Simulation summary

the transition state of the gas-phase ligand exchange TaF5 + GeH4 → TaHF4 + GeH3F, singlet path
functional: ωB97X-D3(BJ)
Ge-F distance (forming bond): 2.02 Å
Ge-F Mayer bond order (forming bond): 0.39